At the LDA level, tetragonal NbCo3Al2(101) [P4/mmm] (t_film = 10.6 Å) (remark: doubtful: it includes the strain energy of another functional's geometry) shows a specific surface energy of 3.1 J m⁻².

According to HSE06, cubic YScIrNi(110) [F-43m] (t_film = 4.6 Å) has an average DOS within approximately ±0.2 eV of the Fermi level of 0.622 states/eV per atom.